[HSE12s] Ta2Ni (I4/mmm): density of states within about 0.2 eV of the Fermi level = 0.843 states/eV per atom, mean Fermi velocity = 4.208 10⁵ m/s
[HISS] B2 CoFe, (110) plane strained biaxially by +1.2%: density of states within about 0.2 eV of the Fermi level = 0.120 states/eV per atom, spin polarisation near the Fermi level = 88.11 %, largest spin moment on one atom = 3.426 μB, energy relative to the unstrained cell = 3.968 meV/atom, mean in-plane stress, positive in tension = 4.546 GPa [expt.: unstrained CoFe (Pm-3m): ordered moment = 2.9 μB (for Fe)]
[r2SCAN] Y3TaN4 (Cmmm): density of states within about 0.2 eV of the Fermi level = 0.210 states/eV per atom
[MN12-L] IrRhCdGa (F-43m): density of states within about 0.2 eV of the Fermi level = 0.278 states/eV per atom, mean Fermi velocity = 8.276 10⁵ m/s
[rev-vdW-DF2] MoPd3 (Pmm2): density of states within about 0.2 eV of the Fermi level = 1.134 states/eV per atom, mean Fermi velocity = 3.042 10⁵ m/s
[r2SCAN] Mn2C (I4/mcm), lattice parameters set to Mn2B values: density of states within about 0.2 eV of the Fermi level = 0.803 states/eV per atom, spin polarisation near the Fermi level = 43.75 %, largest spin moment on one atom = 2.034 μB
[PBEsol] Ti4PtCu (P4/mmm), on the lattice of Ti4PtAg: density of states within about 0.2 eV of the Fermi level = 0.728 states/eV per atom
[LDA] W2CuPd3 (Pmm2): density of states within about 0.2 eV of the Fermi level = 0.564 states/eV per atom